[BKS (force field)] high quartz (SiO2) (remark: doubtful): total energy with respect to the Pna21 structure = -61.20 meV per atom